DFT results

1. diffusion of the interstitial H along the coincidence interface of Si-terminated CoSi2(111) with β-Si3N4(0001), domain-matched at 4:1 surface unit cells, 0° twist, Si₃N₄ carrying strains of -1.2% and -1.2%: DFT (PBEsol) (remark: the same calculation in r2SCAN missed its lab check; an idealized interface; depends on the coverage, as the cell is narrow) segregation energy from the same defect in bulk CoSi2 (negative if bound) -1.41 eV
2. diffusion of the pair of substitutional S and a vacancy on Si sites along the Σ3 (112)[1-10] symmetric tilt grain boundary in fluorite CoSi2: RPBE (remark: not checked against measurements) segregation energy from the same defect in bulk CoSi2 (negative if bound) -0.86 eV